Q: What does RPBE//r²SCAN+rVV10 give for the reaction Br(g) → Br(surface) on Br-covered RuAl(110) at a coverage of 4.0 Br atoms/nm², starting from the clean surface (cell area 1.00 nm²) (remark: r2SCAN+rVV10 missed its lab check; r2SCAN+rVV10's magnetism here may be an artefact)?
A: The mean ΔE_rxn from zero up to this coverage is -2.78 eV.

Task: estimate the rev-vdW-DF2//r²SCAN+rVV10 result for the reaction H(surface) + 1/2 Br2(g) → Br(surface) + 1/2 H2(g) on Si0.5Ge0.5(100)-(2×1) with one H per dimer atom, after Br substitution of 3.3 H per nm² (cell area 1.23 nm²) (remark: r2SCAN+rVV10 missed its lab check on metals; one random arrangement of the alloy).
Answer: mean ΔE_rxn from zero up to this coverage -1.36 eV

Task: estimate the rev-vdW-DF2//r²SCAN+rVV10 result for the reaction HI(g) → I(surface) + 1/2 H2(g) on Al(110) + 6.7 I/nm² (adsorbed on the bare surface) (cell area 0.90 nm²) (remark: r2SCAN+rVV10 missed its lab check).
Answer: mean ΔE_rxn from zero up to this coverage -1.47 eV

Task: estimate the rev-vdW-DF2//r²SCAN+rVV10 result for the reaction F(g) → F(surface) on F-adsorbed monolayer MoS2 at a coverage of 2.9 F nm⁻² (cell area 1.40 nm²) (remark: not checked against measurements; a rebuilt layer, which a real surface needn't reach; its electronic state is in doubt).
Answer: mean ΔE_rxn from zero up to this coverage -2.45 eV

Task: estimate the r²SCAN+rVV10 result for the reaction O(surface) + 2 HCl(g) → 2 Cl(surface) + H2O(g) on m-HfO2(-111), clean before modification, with 3.1 O nm⁻² converted to 2 Cl each (cell area 1.31 nm²) (remark: not checked against measurements).
Answer: mean ΔE_rxn from zero up to this coverage -1.83 eV and average ΔE of reaction over the coverage range from 1.5 per nm² to the present coverage -1.33 eV

Task: estimate the r²SCAN+rVV10 result for the reaction NH2(surface) + 1/2 F2(g) → F(surface) + 1/2 N2(g) + H2(g) on rearranged NH2/NH-terminated amorphous Si3N4 after replacement of 0.9 NH2/nm² with F (cell area 1.16 nm²) (remark: not checked against measurements; its edge-sharing tetrahedra may be unusually reactive; one patch of a glass that a learned potential made).
Answer: mean ΔE_rxn from zero up to this coverage -2.91 eV

Q: What does r²SCAN+rVV10 give for the reaction HF(g) → HF(surface, split or whole) on Si(111), with one H on each top Si atom, after adsorbing 5.2 HF per nm² (1.15 nm² cell) (remark: this method missed its lab check on metals; a rebuilt layer, which a real surface needn't reach)?
A: The mean ΔE_rxn from zero up to this coverage is -1.08 eV and the average ΔE of reaction over the coverage range from 3.5 per nm² to the present coverage is -1.01 eV.

Task: estimate the rev-vdW-DF2//r²SCAN+rVV10 result for the reaction 1/2 O2(g) → O(surface) on Cu(100) + 23.7 O/nm² (adsorbed on the bare surface) (cell area 1.01 nm²) (remark: r2SCAN+rVV10 missed its lab check; a rebuilt layer, which a real surface needn't reach; its electronic state is in doubt; r2SCAN+rVV10's magnetism here may be an artefact).
Answer: mean ΔE_rxn from zero up to this coverage -1.39 eV and average ΔE of reaction over the coverage range from 15.8 per nm² to the present coverage -1.31 eV

Task: estimate the r²SCAN+rVV10 result for the reaction O(surface) + F2(g) → 2 F(surface) + 1/2 O2(g) on m-ZrO2(-111), clean before modification, with 5.3 O nm⁻² converted to 2 F each (cell area 1.33 nm²) (remark: not checked against measurements).
Answer: mean ΔE_rxn from zero up to this coverage -5.20 eV

Task: estimate the rev-vdW-DF2//r²SCAN+rVV10 result for the reaction 1/2 F2(g) → F(surface) on F/O/Mo(110) (3.6 F nm⁻² adsorbed after ½ ML O in threefold hollows with 2×1 order) (cell area 1.12 nm²) (remark: r2SCAN+rVV10 missed its lab check).
Answer: mean ΔE_rxn from zero up to this coverage -3.79 eV

Task: estimate the RPBE//r²SCAN+rVV10 result for the reaction HBr(g) → HBr(surface, split or whole) on HBr-adsorbed AlN(10-10) (surface density 2.2 HBr nm⁻², no preadsorbed species) (cell area 0.93 nm²) (remark: not checked against measurements).
Answer: mean ΔE_rxn from zero up to this coverage -3.03 eV and average ΔE of reaction over the coverage range from 1.1 per nm² to the present coverage -3.19 eV

Task: estimate the r²SCAN+rVV10 result for the reaction O(surface) + F2(g) → 2 F(surface) + 1/2 O2(g) on amorphous SiO2 with F (rearranged, 1.4 O replaced per nm², 2 F added per O removed) (cell area 1.45 nm²) (remark: not checked against measurements; one patch of a glass that a learned potential made).
Answer: mean ΔE_rxn from zero up to this coverage -4.39 eV

Task: estimate the HSE06//r²SCAN+rVV10 result for the reaction O(surface) + 2 HCl(g) → 2 Cl(surface) + H2O(g) on Cl-substituted β-Ga2O3(010) (rearranged, initially clean, 2.9 O replaced per nm², 2 Cl per replaced O) (cell area 1.37 nm²) (remark: not checked against measurements; a rebuilt layer, which a real surface needn't reach).
Answer: mean ΔE_rxn from zero up to this coverage -2.12 eV and average ΔE of reaction over the coverage range from 0.7 per nm² to the present coverage -1.89 eV

Q: What does RPBE//r²SCAN+rVV10 give for the reaction HBr(g) → Br(surface) + 1/2 H2(g) on Pt(111) + 5.0 Br/nm² (adsorbed on the bare surface) (cell area 0.80 nm²) (remark: r2SCAN+rVV10 missed its lab check; r2SCAN+rVV10's magnetism here may be an artefact)?
A: The mean ΔE_rxn from zero up to this coverage is -0.36 eV.

Task: estimate the rev-vdW-DF2//r²SCAN+rVV10 result for the reaction O(surface) + Br2(g) → 2 Br(surface) + 1/2 O2(g) on initially bare anatase TiO2(101), after replacing 1.7 O per nm² by 2 Br each (1.16 nm² cell) (remark: not checked against measurements).
Answer: mean ΔE_rxn from zero up to this coverage 0.62 eV

Q: What does RPBE//r²SCAN+rVV10 give for the reaction HCl(g) → HCl(surface, split or whole) on initially bare wurtzite ZnO(10-10), after adsorbing 3.0 HCl per nm² (1.34 nm² cell) (remark: not checked against measurements)?
A: The mean ΔE_rxn from zero up to this coverage is -1.72 eV and the average ΔE of reaction over the coverage range from 1.5 per nm² to the present coverage is -1.66 eV.